First-principles data

We ran r2SCAN+rVV10 on a vacuum-separated Hf0.5Zr0.5O2 (001) slab containing 4 cation planes and constructed from the nonpolar orthorhombic structure (space group Pbcn) (indexed on a 5.0 × 5.7 × 5.2 Å cell, Hf and Zr in alternate planes, bare) (remark: this method missed its lab check) and found that its percent change in the distance between cation planes 1 and 2 with respect to the bulk (counting inward from each surface and averaging the two) is -2.0 % and its percent change in the distance between cation planes 2 and 3 with respect to the bulk (counting inward from each surface and averaging the two) is 2.4 %.